Simulation summary

Calculations on HfO2: monoclinic HfO2 with 4 O added, structure 9d4b58 with PBEsol yield an energy from the start of 0.32 eV.

With DFT-r2SCAN, we obtain for Si: the Si(001) surface with 1 Ge and 3 H added, structure e618a3 an energy from the start of -0.32 eV.

With PBEsol, we obtain for SiO2: α-quartz with 1 O and 1 P added, and 1 Si removed, in charge state +1, structure bba0a6 an energy from the start of -0.23 eV.

With PBEsol, we obtain for GaN: GaN with 1 C, 1 Mg and 1 H added, and 2 Ga removed, in charge state +1, structure fece69 an energy from the start of -1.88 eV.